Simulation summary

LAK on r2SCAN geometries gives an O atom (bonded to 3 In; 2.58 Å from the defect) at interstitial H (charge +1; as a hydroxyl; nearest metals Zn at 2.4 Å, Ga at 2.5 Å, In at 2.7 Å, In at 2.7 Å and In at 3.0 Å) in amorphous phase of In-Ga-Zn-O with 5:1:6 cation stoichiometry (remark: such values missed their lab check; a learned potential made the glass; includes a lasting rearrangement of the glass) an electric quadrupole coupling constant C_Q of the O-17 nucleus of 3.87 MHz.

r²SCAN predicts that an O atom (bonded to 4 In; 2.98 Å from the defect) at an O vacancy (charge 0; the missing O was bonded to 3 In; nearest metals In at 1.7 Å, In at 2.3 Å, In at 2.5 Å, In at 3.0 Å and In at 3.2 Å) in amorphous In-Zn oxide (In:Zn = 2:1) (remark: such values missed their lab check; a learned potential made the glass; the structure isn't a minimum in HSE06) has an electric quadrupole coupling constant C_Q of the O-17 nucleus of -2.57 MHz and an asymmetry parameter η of the electric field gradient tensor of 0.33.